monoclinic ZrSe<sub>2</sub>I<sub>2</sub> (C2/m, No. 12), (001)-plane biaxial strain: +2%
functional: rVV10
average volume per atom: 34 Å³ per atom

orthorhombic B<sub>5</sub>N<sub>3</sub>PAs (Imm2, No. 44), (100)-plane biaxial strain: +4.5%
functional: PET-OMAD-S (machine-learned potential)
average volume per atom: 9 Å³ per atom